DFT results

We ran r²SCAN on LaHf₄Mo₂ (P3) and found that its net spin moment is 0.00 Bohr magnetons per atom. We ran r²SCAN+rVV10 on La₂GeTe₄ (P2₁/m) and found that its net spin moment is 0.00 Bohr magnetons per atom. We ran r²SCAN+U on Al2VSi2O8 (P-3) and found that its modulus of elasticity in shear is 59 GPa and its Young's modulus is 154 GPa. We ran r²SCAN+rVV10 on SnGeSiS₆ (P1̄) and found that its formation enthalpy is -0.55 eV per atom. In experiments on SnS2 (P-3m1), the cohesive energy is 3.49 eV per atom (heats of formation). When berndtite (stannic sulfide) (P3̄m1) is calculated with the RPA on formation and cohesion (on r²SCAN's orbitals), the E_coh (RPA) is 3.46 eV per atom. We ran r²SCAN on NaSiBO₄ (P6₃) and found that its modulus of elasticity in shear is 75 GPa and its Young's modulus is 177 GPa. We ran MS2 on HfNb₂MoS₂ (P4mm) and found that its calculated band gap is 0.00 eV. When Y₂IrGe (P2₁/m) is calculated with r²SCAN, the formation enthalpy is -0.94 eV per atom. We ran r²SCAN on Mn₅Cu₃ (P4/mmm) (remark: the magnetic order is undecided) and found that its maximum magnetic moment on an individual atom is 3.80 μB, its μ_0M_s is 0.42 T, its absolute spin polarisation at the Fermi level is 21 % and its energy of the lowest non-ferromagnetic order relative to the ferromagnetic state is -157 meV per magnetic atom. When the PoTeSe(013) surface (Pmn2₁) is calculated with r²SCAN+rVV10 (remark: may be polar), the γ_surf is 0.35 J/m2. When the (001) surface of Sc4As3 (I4/mmm) is calculated with r²SCAN+rVV10, the workfunction is 4.03 eV. We ran PBEsol+DMFT at 600 K, paramagnetic on NaMnAs (P4/nmm) (double counting: following, kelvin: 600) and found that its calculated paramagnetic-phase band gap from dynamical mean-field theory is 0.9 eV, its maximum persistent local moment μ_loc (one Cartesian component, paramagnetic DMFT) is 4.60 μB and its largest equal-time local moment ⟨m_z²⟩^(1/2) from dynamical mean-field theory (DMFT) is 4.60 μB. We ran PBEsol+DMFT at 600 K with a fixed double counting, paramagnetic on Ti₃CrO (Pm3̄m) and found that its calculated paramagnetic-phase band gap from dynamical mean-field theory is 0.0 eV, its instantaneous local moment from dynamical mean-field theory is 3.34 μB and its long-time μ_loc (DMFT) is 2.79 μB. We ran r²SCAN+rVV10 on Ti₂SnO₆ (Pbcn) and found that its formation enthalpy is -2.89 eV per atom. We ran r²SCAN+U on Fe₂F₇ (Imma) and found that its formation enthalpy is -2.32 eV per atom. We ran r²SCAN on the sodium ferrite(011̄2) surface (R3) (remark: may be polar) and found that its γ_surf is 0.88 J/m2.